First-principles data

DFT-r2SCAN run on C₁₂H₂₀N₂O (space group P2₁) finished: non-SOC r2SCAN band gap = 3.43 eV
DFT-r2SCAN run on CaNb₄O₆ (space group P4/mmm) finished: real part of the dielectric function at 633 nm = 8.2, Im(ε) at 633 nm = 13
r2SCAN + SOC run on SrCa₂MgBr₈ (space group P2/m) finished: magnitude of the valence-band spin splitting = 0.00 meV, valence-band spin-splitting strength αv = 0.00 eV Å, conduction-electron spin splitting = 0.00 meV, conduction band spin splitting parameter αc = 0.00 eV Å
DFT-r2SCAN run on BaMgRhSi (space group P4/nmm) finished: mean atoms-in-molecules (AIM) basin volume for Ba = 31.9 Å³, mean atoms-in-molecules (AIM) basin volume for Mg = 36.1 Å³, mean atoms-in-molecules (AIM) basin volume for Rh = 20.4 Å³, mean atoms-in-molecules (AIM) basin volume for Si = 21.2 Å³
r2SCAN+rVV10 run on Ag2GaGeTe4 (space group I-4) finished: formation energy = -0.11 eV atom⁻¹
DFT-r2SCAN run on Mg₃RhIr₂In₃ (space group P-62m) finished: CIELAB lightness L* = 78, redness (a*) = -1, CIELAB yellow-blue coordinate b* = 4, CIE 1976 a,b chroma = 4
DFT-r2SCAN run on Zr11Sb18 (space group I-42d) finished: minimum Zr–Sb interatomic distance = 2.83 Å
r2SCAN shifted to the HSE06 gap run on BiGeSbO6 (space group P-31c) finished: static refractive index n(0) = 2.09, high-frequency dielectric constant = 4.37, real part of the complex refractive index at 589 nm = 2.15, birefringence in the long-wavelength limit = 0.002, 589 nm birefringence = 0.003, Abbe number (νd) = 26